Calculated properties

* amorphous GeSe2, reaction Ge-Se + HCl → Ge-Cl + H-Se of one molecule with one Ge-Se bond, lowest found in a search over such bonds: PBE0-D3(BJ) on r2SCAN+rVV10 geometries (remark: the same calculation in r2SCAN+rVV10 missed its lab check on reaction energies; a learned potential made the glass) reaction energy (from the free gas and the empty glass, negative if favourable) -0.29 eV
* HfO2(-111) (monoclinic, hydroxylated, 2.3 terminal OH nm⁻² + 2.3 bridging OH nm⁻²), surface O atom (bonded to 3 Hf, and to Zr of the adsorbate; 1.4 Å below the adsorbate-free surface's top heavy atom) beside the adsorbed product of the step O-H* + O-Zr(C5H5)(NMe2)2* → (O)2Zr(C5H5)(NMe2)* + HNMe2 (earlier: ZrCp(NMe2)3 binds at O-H and loses NMe2 as HNMe2), adsorbed at an areal density of 0.76/nm²: r2SCAN+rVV10 (remark: the product may have lower forms) shortest bond length O-Hf 2.09 Å, longest bond length O-Hf 2.28 Å, bond length O-Zr (to the adsorbate) 2.61 Å
* amorphous Ga-Zn mixed oxide with a molar Ga-to-Zn ratio of 2:1, Ga atom (bonded to 4 O at 1.83 to 1.87 Å) (the lower in coupling of 2 such), melt-quench model no. 5, without defects: HSE06 on r2SCAN geometries (remark: such values missed their lab check; a learned potential made the glass) quadrupole coupling C_Q of ⁷¹Ga -13.3 MHz
* an extra Pd atom in hydrogenated amorphous silicon carbonitride (SiCN:H) with 39% H, Fermi level at mid-gap: HSE06 on r2SCAN geometries (remark: not checked against measurements; the glass is a bond-switching model) most stable charge state 0.00 e
* unmodified iridium (111), ordered monolayer of the carboxylic acid C7HF5O2 (R-COOH → RCOO* + ½ H2, R = pentafluorophenyl), 3.93 molecules per square nanometre, with 2 in the computational cell: r2SCAN+rVV10 on rev-vdW-DF2 geometries (remark: not checked against measurements; a thicker slab probably binds a little more strongly) reaction energy per molecule (from the uncoated surface and the gas, negative if favourable) -1.54 eV
* tetragonal ZrO2:Ga,V (P42/nmc, 3.12% Ga and 3.12% V relative to all cations), zero stress, one Zr30GaVO64 special quasirandom structure (SQS): r2SCAN+rVV10 (remark: not checked against measurements) Hill bulk modulus 190 GPa, Hill shear modulus 61 GPa
* amorphous phase of In-Ga-Zn-O with 1:3:6 cation stoichiometry, Zn atom (neighbours O at 1.96, 1.98, 2.01, 2.08 and 2.28 Å; nearest metal Ga at 2.86 Å; 4.99 Å from the defect) at an O vacancy holding one H (charge 0; as H on metal; the missing O was bonded to 1 In, 1 Ga and 1 Zn; nearest metals Ga at 2.1 Å, Zn at 2.2 Å, In at 2.2 Å, Zn at 3.3 Å and Zn at 3.5 Å): LAK on r2SCAN geometries (remark: not checked against measurements; a learned potential made the glass; it may ionize in a larger cell; the isotropic part lacks core polarization; this form is never the stable one in HSE06) isotropic ⁶⁷Zn hyperfine coupling 30.5 MHz, principal ⁶⁷Zn hyperfine value (smallest in size) 29.7 MHz, principal ⁶⁷Zn hyperfine value (middle in size) 30.0 MHz, principal ⁶⁷Zn hyperfine value (largest in size) 31.7 MHz
* (101)-oriented alpha-cristobalite SiO2 with a silanol number of 4.9 OH/nm2 (all single silanols), reaction O-SiH3* + AcOH → O-SiH2(OAc)* + H2 (co-reactant's ligand exchange; following O-H* + SiH3(NiPr2) → O-SiH3* + HNiPr2; the grafted Si is bonded to one O of the surface), periodic cell with a 1.63 nm² cross section: transition-state theory on HSE06-D3(BJ)//r2SCAN+rVV10 (remark: r2SCAN+rVV10 missed its lab check on barriers) log10 of the rate of crossing the barrier in s⁻¹ (from the gas at 1 Torr, per free site, 100 °C) -4.8, log10 of the rate of crossing the barrier in s⁻¹ (from the gas at 1 Torr, per free site, 200 °C) -3.9, log10 of the rate of crossing the barrier in s⁻¹ (from the gas at 1 Torr, per free site, 300 °C) -3.3, log10 of the rate of crossing the barrier in s⁻¹ (from the gas at 1 Torr, per free site, 400 °C) -2.9, log10 of the rate constant of crossing the barrier in s⁻¹ (from the adsorbed state, 100 °C) -3.6, log10 of the rate constant of crossing the barrier in s⁻¹ (from the adsorbed state, 200 °C) -0.4
* unpassivated Pt(111) surface, reaction F* + SiF3* → SiF4 (ligand's removal by a reducing agent's fragment; following SiF4 → SiF3* + F*; the grafted Si is bonded to one Pt of the surface), 1.07 nm² slab cell: transition-state theory on RPBE//r2SCAN+rVV10 (remark: not checked against measurements; its electronic state is in doubt) log10 of the rate constant of crossing the barrier in s⁻¹ (100 °C) 9.8, log10 of the rate constant of crossing the barrier in s⁻¹ (200 °C) 10.3, log10 of the rate constant of crossing the barrier in s⁻¹ (300 °C) 10.6, log10 of the rate constant of crossing the barrier in s⁻¹ (400 °C) 10.8
* gas-phase dissociative electron attachment e⁻ + AlMe2(iPr-amd) → AlMe(iPr-amd) + CH3⁻, iPr-amd: N,N'-diisopropylacetamidinato: B2GP-PLYP-D3(BJ)//ωB97X-D3(BJ) (remark: not checked against measurements) thermochemical threshold energy at 0 K 3.67 eV
* Cu(111) (clean), band of the skeletal bend at N bonded to two C and two Cu (mixed with the rock of CH3 bonded to N; the higher in wavenumber of 2 such; one mode per cell) at the reacting site after the step SiMe3(NMe2) → SiMe3* + NMe2*, lateral cell size 0.9 nm²: rev-vdW-DF2 (remark: such values missed their lab check in r2SCAN+rVV10; the product may have lower forms) harmonic wavenumber 478 cm-1
* Si(110) surface with all other surface sites capped by H, reaction Cl* + H* → HCl(g) (recombinative desorption) at two top atoms that face each other across a trough (Si-Cl and Si-H), 1.25 nm² slab cell: HSE06-D3(BJ)//r2SCAN+rVV10 (remark: not checked against measurements) reaction energy (to the separated products) 3.13 eV, reaction energy (to the adsorbed products, before desorption) 2.86 eV, desorption energy of the gaseous product 0.27 eV
* the reaction CH3CH2I* → CH3CHI* + H* on Mo(110) precovered with 2.3 (EtCp) per nm², 1.75 nm² cell: harmonic transition-state theory on rev-vdW-DF2 (remark: this method missed its lab check on clean surfaces' barriers; may be too fast, as any rise to the separated fragments isn't counted; a reactant or product has no intact minimum; further bonds break past the saddle) log10 of the forward rate constant in s⁻¹ (200 °C) 2.6, log10 of the forward rate constant in s⁻¹ (300 °C) 4.2, log10 of the forward rate constant in s⁻¹ (400 °C) 5.4
* polar orthorhombic (Pca21) HfO2 with Be on 3.12% of the cation sites and compensating vacancies on 1.56% of the O sites, (001) film at -2% biaxial strain, one quasi-random Hf31BeO63 cell, uniform polarization reversal with the polar and spacer layers swapping roles: DFT-PBEsol (remark: the same calculation in r2SCAN+rVV10 missed its lab check; real films switch at far lower fields) intrinsic coercive field from the path's steepest slope (forward) 13.8 MV/cm, intrinsic coercive field from the path's steepest slope (backward) 15.3 MV/cm
* bare (110) face of GaAs, C atom (bonded to H, O and 2 C) of intact adsorbed AlMe2(OiPr), adsorbed at an areal density of 0.74/nm²: HSE06 ΔSCF on r2SCAN+rVV10 geometries (remark: not checked against measurements) core-level C 1s binding-energy shift (relative to C bonded to H, O and 2 C in gaseous AlMe2(OiPr)) -0.64 eV
* Al(CH3CH(CH2)CH3)3 adsorbed on Al-terminated RuAl(100) precovered with 1.9 acac per nm², 1.61 nm² cell, acac: acetylacetonate: rev-vdW-DF2 shortest bond from adsorbate C to surface Al 2.53 Å, longest Al-C bond length within the adsorbate 2.09 Å, longest C-C bond length within the adsorbate 1.54 Å